Simulation summary

At the DFT-HSE06 level, Y2(SO4)3 in C222, #21 shows a calculated E_gap of 7.12 eV.

At the DFT-HSE06 level, Ra2ScSbO6 in Fm-3m, #225 shows a calculated E_gap of 5.04 eV.